Computed values

Formula, Symmetry, System, Method, Average DOS within approximately ±0.4 eV of the Fermi level [states/eV per atom]
Sr2PdGa3, P-6m2, "neutral Ga on the Pd site, 24 atoms per supercell", MGGAC, 0.543